Calculated properties

Within PBEsol on r2SCAN geometries, a Mo substitutional on Nb in trigonal NNb2 (P-31m) (rich limits set by the pure elements or spontaneous vacancies, ignoring other compounds) (remark: not checked against measurements) is found to have a dissolution energy of Mo from bulk Mo (Nb-rich) of 0.99 eV and a dissolution energy of Mo from bulk Mo (N-rich) of -0.62 eV.

Within rev-vdW-DF2//r2SCAN+rVV10, HBr adsorbed on Si(100)-(2×1) with one NH2 and one H per dimer, all NH2 on the same side of the row (coverage 0.85 per nm², reacted: split into Br (unbound) and H (on N), 1 Br-H bond opened) (remark: not checked against measurements; other products may be lower) is found to have a reactive adsorption energy relative to the gas-phase molecule (negative = exothermic) of -1.02 eV.